Simulation summary

A Hf atom (bonded to 1 H at 1.98 Å and 7 O at 2.06 to 2.26 Å; bonded to the added H; 4.0 Å into the orthorhombic Hf0.5Zr0.5O2 from the interface) at interstitial H (charge -1; 4.1 Å into the orthorhombic Hf0.5Zr0.5O2 from the interface) in a stack of orthorhombic Hf0.5Zr0.5O2(100) slab supported on non-crystalline SiO2 was studied in HSE06 (remark: one small model of the interface; the alloy is an ordered stand-in), where its ground-state Hf partial charge from intrinsic atomic orbitals equals 1.41 e.
Within HSE06, a Hf atom (bonded to 6 O at 1.97 to 2.26 Å; bonded to the added O; 0.3 Å into the amorphous SiO2 from the SiO2/HfO2 interface nearest the channel's lower face) at interstitial O (charge -2; 0.8 Å into the amorphous HfO2 from the SiO2/HfO2 interface nearest the channel's lower face) in a stack of HfO2/SiO2 on Si(110) (remark: one small model of the interface; includes a wider rearrangement of the stack) is found to have a ground-state Hf partial charge from intrinsic atomic orbitals of 1.64 e.
A Hf atom (bonded to 7 O at 2.01 to 2.24 Å; 3.0 Å into the amorphous HfO2 from the interface) in a stack of HfO2-on-GaAs heterostructure with (110) substrate orientation was studied in HSE06 (remark: one small model of the interface), where its ground-state Hf partial charge from intrinsic atomic orbitals equals 1.54 e.
Within HSE06, a Hf atom (bonded to 6 O at 1.92 to 2.23 Å; 3.0 Å from the defect's centre; 5.9 Å into the amorphous HfO2 from the interface) at interstitial H (charge +1; 4.7 Å into the amorphous HfO2 from the interface) in a stack of a-HfO2/a-Al2O3 stack (remark: one small model of the interface) is found to have a ground-state Hf partial charge from intrinsic atomic orbitals of 1.54 e.
Within HSE06, a Hf atom (bonded to 6 O at 1.94 to 2.27 Å; 3.5 Å from the defect's centre; 1.2 Å into the amorphous HfO2 from the interface) at interstitial H (charge +1; 4.6 Å into the amorphous HfO2 from the interface) in a stack of a-HfO2/a-SiO2 stack (remark: one small model of the interface) is found to have a ground-state Hf partial charge from intrinsic atomic orbitals of 1.62 e.
Within HSE06, a Hf atom (bonded to 7 O at 2.03 to 2.25 Å; 2.1 Å into the amorphous HfO2 from the interface) in a stack of a-La2O3/a-HfO2 stack (remark: one small model of the interface) is found to have a ground-state Hf partial charge from intrinsic atomic orbitals of 1.56 e.
A Hf atom (bonded to 6 O at 1.96 to 2.34 Å; 2.2 Å into the amorphous HfO2 from the interface) in a stack of a-HfO2 on monolayer MoS2 was studied in HSE06 on HSE06+D3(BJ) geometries (remark: one small model of the interface), where its ground-state Hf partial charge from intrinsic atomic orbitals equals 1.56 e.
Within HSE06, a Hf atom (bonded to 5 O at 1.90 to 2.14 Å; 5.7 Å into the amorphous HfO2 from the interface) in a stack of a-HfO2/a-In2O3 stack (remark: one small model of the interface) is found to have a ground-state Hf partial charge from intrinsic atomic orbitals of 1.55 e.